compound & symmetry & system & theory & remark & result \\
\hline
c-silicon & - & Mg$_\text{Si}$ center, charge 0, spin 1, about C3v symmetry, nucleus: Si with 3 Si at 2.32 to 2.33 Å and 1 Mg at 2.61 Å, with the most spin, mean of 3 alike & r2SCAN on HSE06 geometries & - & Voronoi spin population of the atom 0.264 electrons \\
alpha-quartz silicon dioxide & - & (Cu$_\text{i}$–C$_\text{Si}$) defect complex, charge 0, spin 1/2, about C2 symmetry, nucleus: Si with 4 O at 1.58 to 1.63 Å, 3.09 Å from the atom with the most spin, mean of 2 alike & HSE06 & - & Voronoi spin population of the atom 0.003 electrons; spin-up minus spin-down p occupation in the atom's PAW sphere 0.001 electrons; integrated d spin density inside the atomic PAW sphere 0.002 electrons \\
ordered Hf$_{0.5}$Zr$_{0.5}$O$_2$ & Pc & (V$_\text{O}$–Al$_\text{Hf}$) defect complex, polar orthorhombic phase, Hf and Zr in alternate (001) planes, charge +2, spin 1/2, on the O site with 2 Hf and 2 Zr at a mean 2.19 Å, about C1 symmetry, nucleus: Hf with 7 O at 2.04 to 2.50 Å, 2.5 Å from the atom with the most spin & r2SCAN on HSE06 geometries & - & Voronoi spin population of the atom -0.005 electrons \\
zinc-blende Si$_{0.5}$Ge$_{0.5}$ & - & (V$_\text{Si}$–V$_\text{Ge}$) defect complex, an ordered alloy, charge -2, spin 1, about Cs symmetry, nucleus: Si with 4 Ge at 2.40 to 2.42 Å, 2.42 Å from the atom with the most spin, mean of 2 alike & DD-PBE0 on HSE06 geometries & - & Voronoi spin population of the atom 0.046 electrons \\
beta-silicon nitride & - & Ti$_\text{i}$ center, charge +1, spin 3/2, about S6 symmetry, nucleus: Si with 4 N at 1.72 to 1.76 Å, 3.47 Å from the atom with the most spin, mean of 6 alike & r2SCAN on HSE06 geometries & - & Voronoi spin population of the atom 0.009 electrons \\
monoclinic HfO2 & P21/c & Y on Hf's site, charge +1, spin 1, about C1 symmetry, nucleus: Y with 7 O at 2.17 to 2.36 Å, part of the defect, 2.36 Å from the atom with the most spin & HSE06 & a lower, rearranged state exists & Voronoi spin population of the atom -0.002 electrons; spin-up minus spin-down p occupation in the atom's PAW sphere 0.001 electrons; integrated d spin density inside the atomic PAW sphere -0.005 electrons; f-orbital spin population in the atom's PAW sphere 0.002 electrons \\
4H-silicon carbide & - & (V$_\text{Si}$–F$_\text{C}$) defect complex, 4H polytype, charge -2, spin 1/2, on the hexagonal site of Si and the quasi-cubic site of C, about C1 symmetry, nucleus: Si with 4 C at 1.84 to 1.89 Å, 1.84 Å from the atom with the most spin & HSE06 & - & Voronoi spin population of the atom 0.009 electrons; integrated s spin density inside the atomic PAW sphere -0.004 electrons; spin-up minus spin-down p occupation in the atom's PAW sphere -0.008 electrons; integrated d spin density inside the atomic PAW sphere 0.011 electrons \\